At the PET-MAD-S 1.6 (machine-learned potential) level, AuCuSn2 (R-3, no. 148) shows an elastic constant C44 of 28.45 GPa, a ν (Hill average) of 0.366, an aggregate compressional wave velocity VP of 3.400 km s⁻¹, a transverse wave speed cT in a polycrystalline solid of 1.561 km s⁻¹ and a θD from the mean sound velocity of 190.2 K. According to PBE0-1/3, a neutral native Se interstitial in ordered GaTe0.375Se0.125S0.5 (P1, no. 1) (32-atom cell) has a calculated largest energy gap near the Fermi level of 2.563 eV and a calculated occupied-unoccupied gap of 2.563 eV. At the MACE-MPA-0 (machine-learned potential) level, Ir3RuO8 (Immm, no. 71) shows an E_form of -1.00 eV per atom. According to HISS, the (010) Pb4SnSe2Te3 surface (Imm2, no. 44) (12.6 Å film) (remark: doubtful: it includes the strain energy of another functional's geometry) has a surface energy per unit area of 0.10 J/m^2. At the DFT (LDA) level, a neutral Mg vacancy defect in MgCo (Fd-3m, no. 227) (24-atom cell, Co-rich) (remark: doubtful: it includes the strain energy of another functional's geometry) shows a formation energy of 2.48 eV. According to vdW-DF2, Ba3Pt7Cu2 (R-3m, no. 166) has a near-Fermi-level density of states (DOS, window half-width ≈ 0.4 eV) of 0.423 states/eV per atom. At the rVV10 level, Cs2LiAgBr4 (P4mm, no. 99) shows a hole effective mass (harmonic mean over directions) of 1.054 m₀. At the DFT-r2SCAN level, Ba2CuGa3Ge4 (C222, no. 21) shows a near-Fermi-level density of states (DOS, window half-width ≈ 0.4 eV) of 0.285 states/eV per atom. At the optB88-vdW level, a neutral H interstitial in cubic Hf3N4 (I-43d) (28-atom cell, N-rich) (remark: doubtful: it includes the strain energy of another functional's geometry) shows a formation energy of 2.38 eV. According to RS-DDH+SOC, K replacing Bi (site 2 of 2) in BiTaO4 (P-1, no. 2) (1 in 4) has a calculated occupied-unoccupied gap of 1.873 eV. At the DFT (LDA) level, RhNiZn2 (Fm-3m, no. 225) shows a near-Fermi-level density of states (DOS, window half-width ≈ 0.2 eV) of 0.351 states/eV per atom and a ⟨vF⟩ of 5.416 10⁵ m/s. According to DFT-PBEsol, GaAl3AsSb3 (P3m1) has an elastic constant C44 of 23.27 GPa, a ν (Hill average) of 0.283, an empirically estimated Vickers hardness of 4.239 GPa, an aggregate compressional wave velocity VP of 4.567 km s⁻¹, a transverse wave speed cT in a polycrystalline solid of 2.512 km s⁻¹ and a θD from the mean sound velocity of 275.9 K. At the r2SCAN+SOC level, In replacing Al in ZrRhAl2 (P4/mmm, no. 123) (1 in 16) shows an energy of substitution of 1.01 eV. At the DFT-HSE06 level, LaScAl2 (P4/mmm, no. 123) shows a compression modulus of 63 GPa. According to DFT-r2SCAN, the (110) MgInBi surface (F-43m, no. 216) (12.4 Å film) (remark: doubtful) has a work function φ of 3.90 eV. According to DFT-HSE06, Pd replacing Cu in YCuOSe (P4/nmm, no. 129) (1 in 8) (remark: doubtful: it includes the strain energy of another functional's geometry) has an energy of substitution of 0.79 eV. According to r2SCAN+D4, a neutral Rb vacancy defect (next to 4 Cu, 4 S and 1 Te) in ordered RbCuS0.5Te0.5 (Amm2, no. 38) (36-atom cell) has a net spin magnetization integrated over the cell of 1 Bohr magnetons and a max. atomic spin moment ms of 0.069 Bohr magnetons. At the DFT-HSE06 level, Mg replacing Bi (site 2 of 4) in SrLa2Bi9 (P4/mmm, no. 123) (1 in 18) shows an energy of substitution of -0.17 eV. According to HISS+SOC, Cs2TiClBr5 (I4mm) has a calculated min. direct gap of 3.305 eV. At the DFT-r2SCAN level, Sn replacing Ga (site 3 of 3) in Sr2IrPt3Ga4 (C222, no. 21) (1 in 12) shows a near-Fermi-level density of states (DOS, window half-width ≈ 0.4 eV) of 0.431 states/eV per atom. According to DFT-HSE06, the (11-20) surface of Mg2Cd3S3Se2 (R3m) (8.3 Å film) has an IP of 6.45 eV. At the PBEsol+SOC level, the (100) CoPd3Ni4 surface (I4/mmm, no. 139) (3.7 Å film) shows a total magnetic moment per atom of 0.74 μB/atom. At the r2SCAN-L level, a neutral Pd vacancy defect in LaPdAuAg (R3m, no. 160) (32-atom cell, from the pure elements) (remark: doubtful: it includes the strain energy of another functional's geometry) shows a formation energy of 0.81 eV. According to PBEsol+DMFT, Co2Ni2Cu3 (Cm, no. 8) has a highest long-lived on-site d-electron moment in the paramagnetic (PM) phase of 0.790 Bohr magnetons, a largest unscreened (instantaneous) d-shell local moment of 1.606 Bohr magnetons and an effective mass enhancement of 2.129. At the DFT-HSE06 level, a neutral O vacancy in AcScO3 (R-3c) (40-atom cell, from the pure elements) (remark: doubtful: it includes the strain energy of another functional's geometry) shows a formation energy of 6.46 eV. At the BLYP level, the (110) IrGaGe2 surface (Cmcm, no. 63) (3.6 Å film) (remark: doubtful: it includes the strain energy of another functional's geometry) shows a surface energy per unit area of 0.49 J/m^2. At the r2SCAN+rVV10 level, neutral Ni on the Ir site in MgNi2IrO6 (R3, no. 146) (40-atom cell) (remark: doubtful) shows a calculated occupied-unoccupied gap of 0.000 eV. According to DFT (LDA), a slab model of the (100) surface of CoZnSn (about 10 Å thick (on the ordered crystal's own axes), with Mn for the outermost Co) has a near-Fermi-level density of states (DOS, window half-width ≈ 0.2 eV) of 0.656 states/eV per atom, a spin polarization near the Fermi level of -7.30 % and a max. atomic spin moment ms of 2.988 Bohr magnetons. At the DFT-PBEsol level, Li replacing Pd (next to 6 Co and 6 Pd) in Fe2Co3Pd3 (P3m1, no. 156) (8.33% Li) shows a near-Fermi-level density of states (DOS, window half-width ≈ 0.4 eV) of 1.075 states/eV per atom, a spin polarization near the Fermi level of -50.84 %, a net spin magnetization integrated over the cell of 45.24 Bohr magnetons and a max. atomic spin moment ms of 2.773 Bohr magnetons. According to DFT-HSE06, a neutral Sb vacancy defect (site 1 of 2) in Al3As2Sb (Pm, no. 6) (48-atom cell) has a mean outward displacement of first-shell atoms from the defect site of -0.222 Å and a displacement d_max of the most displaced host atom of 0.641 Å. According to DFT-r2SCAN, a (010) film of Sr3Al2Ge2 (about 7 Å thick, with In for the outermost Al) has a work function φ of 3.36 eV. At the DFT-r2SCAN level, N substituting for O in MgLa2YO (P4/mmm) (1 in 6) shows a near-Fermi-level density of states (DOS, window half-width ≈ 0.4 eV) of 0.804 states/eV per atom.